With PBE, we obtain for rutile titania in P42/mnm (-0.75% biaxial strain in the (001) plane) a lowest ω_opt(Γ) (< 0 if imaginary) of -83.95 cm^-1.